DFT results

SrScAlSe4 (P4/nbm); DFT-HSE06; calculated electronic band gap 3.5 eV
HgCdSTe (R3m), (0001) in-plane biaxial strain of +1%; r2SCAN+SOC; calculated electronic band gap 0.0 eV
PbSnZn2Te4 (R3m); DFT (LDA); calculated electronic band gap 0.0 eV
Zn<sub>4</sub>AtI<sub>7</sub> (Cm); HSE12; calculated electronic band gap 2.7 eV
PtMo<sub>2</sub>Se<sub>2</sub>Te<sub>4</sub> (P-6m2), +2% biaxial strain parallel to (0001), zero out-of-plane strain; DFT-HSE06; calculated electronic band gap 0.0 eV
C<sub>20</sub>H<sub>18</sub> (C2), +3.6% biaxial strain parallel to (001), zero out-of-plane strain; B1WC; calculated electronic band gap 4.1 eV
ScNi<sub>6</sub>Zn (P-6m2); DFT-HSE06; calculated electronic band gap 0.0 eV
In2AlAs2Sb (P-3m1), on the lattice of In2AlP2Sb; DFT-HSE06; calculated electronic band gap 0.0 eV
CaO8P2Ti (#12), +1.2% biaxial strain in the (100) plane; CAM-B3LYP; calculated electronic band gap 7.3 eV
stibivanite (Sb<sub>2</sub>VO<sub>5</sub>) (C2/c), without spin polarization; DFT-PBEsol; calculated electronic band gap 0.0 eV
Fe4IrAl5 (P4/mmm), +0.8% biaxial strain in the (001) plane; PBEsol+DMFT; calculated electronic band gap 0.0 eV
RbIn<sub>2</sub>TiCl<sub>6</sub> (R3), (0001) in-plane biaxial strain of -0.75%; MS-B86bl; calculated electronic band gap 0.0 eV